DFT (PBEsol) gives W4Pt4AgAu3 (I4mm) a density of states within about 0.4 eV of the Fermi level of 0.422 states/eV per atom and an energy of mixing from WPtAg and WPtAu in the P4/nmm structure of -8.691 meV/atom.
DFT (r2SCAN) predicts that the Ti-Cu-Pt-Al compound Ti₄Cu₃PtAl₈ (I4/mmm) has a density of 5.616 g/cm³, a mean distance to the nearest neighbour of 2.632 Å, a lattice constant a of 5.743 Å, a lattice constant c of 14.22 Å, a mean distance from Cu to its 12 nearest neighbours of 2.675 Å and a mean distance from Pt to its 12 nearest neighbours of 2.692 Å.
HISS gives a two-dimensional crystal of Hf₂SnSSe₅ (Cm) (2-layer) a computed band gap of 1.2 eV.
PET-MAD-S 1.6 (machine-learned potential) gives a (100)-oriented surface of Sc-Ru-Al compound Sc₂Ru₃Al (Cmmm) (d_slab = 8.7 Å) a surface energy of 2.2 J/m2.
DFT (r2SCAN) gives Pb on the In site (Pb_In) (site 3 of 3) in In₃As₂Sb (Cmc2₁) (4.17% Pb-doped) a lattice constant a of 4.436 Å, a lattice constant b of 23.02 Å, a lattice constant c of 7.270 Å and a change in volume per atom of 0.960 %.
DFT (PBEsol) predicts that the (001) surface of La8Al2Ge (C2/m) (20.1 Å film) has a density of states within about 0.2 eV of the Fermi level of 1.079 states/eV per atom.
DD-r2SCANH predicts that the neutral Lu vacancy (V_Lu) in yttrium lutetium oxide YLuO₃ (R3c) (supercell of 30 atoms) (remark: doubtful) has a computed widest gap near the Fermi level of 2.965 eV.
r2SCAN+D3(BJ) gives I on the Te site (I_Te) in tetradymite (Bi₂Te₂S) (1 out of 14) a lattice constant a of 4.309 Å, a lattice constant c of 30.09 Å, a mean distance from the doped site to its 3 nearest neighbours of 3.240 Å and a change in volume per atom of 1.316 %.
r2SCAN+SOC gives Ga on the Al site (Ga_Al) (12-fold site) in Y-Pd-Cu-Al compound Y₂PdCuAl₄ (Amm2) (1 out of 16) (remark: doubtful: it includes the strain energy of another functional's geometry) a substitution energy of -0.1 eV.
r2SCAN+SOC gives Hf2TlC (P63/mmc) a density of states within about 0.2 eV of the Fermi level of 0.251 states/eV per atom.
When SnO2 (P42/mnm) is measured, the electron mass is 0.3 m_e (density-of-states). r2SCAN+D3(BJ) gives the tin oxide SnO₂ (P3̄m1) an electron effective mass of 0.29 m_e.
DD-RSH-CAM predicts that O on the Br site (O_Br) in hexagonal LaBr₃ (P6₃/m) (8.33% O-doped) has a net spin moment of the cell of 1 μB and a largest spin moment on one atom of 0.613 μB.